r²SCAN+D3(BJ) predicts that InGa5NPSb4 in Pmm2 has a DOS within ~0.4 eV of E_F of 0.055 states/eV per atom.

MS0 predicts that Ru2Mn2YLaP4 in No. 21 has a DOS within ~0.4 eV of E_F of 0.524 states/eV per atom and a ΔE_mix vs. I-4m2 LaMnRuP2 and I-4m2 YMnRuP2 of 15.52 meV atom⁻¹.

HISS predicts that YbLu3Co8 in P-4m2 has a DOS within ~0.4 eV of E_F of 0.298 states/eV per atom, a near-E_F spin polarization of 3.25 % and a maximum local spin moment of 1.846 Bohr magnetons.

HSE03 predicts that Au2Ag8InSb in C2/m (remark: doubtful) has a DOS within ~0.4 eV of E_F of 0.223 states/eV per atom and a ΔE_mix vs. Cmmm AuAg4In and Cmmm AuAg4Sb of -0.641 meV atom⁻¹.

BLYP gives NiCa2SbO6 in No. 225 (remark: doubtful: the average over energy may be far from the value at the Fermi level itself, and can even change the other way) a DOS within ~0.4 eV of E_F of 0.185 states/eV per atom.

optB88-vdW gives Mg3Y6Cu2Ni in Cmmm (+0.5% biaxial strain in the (010) plane) a DOS within ~0.4 eV of E_F of 0.862 states/eV per atom.

HSE06 predicts that antiperovskite InLa3C has a DOS within ~0.4 eV of E_F of 0.479 states/eV per atom and a highest Gamma-point phonon wavenumber of the calculated cell of 395.0 1/cm.

PBEsol predicts that TiNb5C3 in P31m has a DOS within ~0.4 eV of E_F of 0.601 states/eV per atom and a highest Gamma-point phonon wavenumber of the calculated cell of 659.5 1/cm.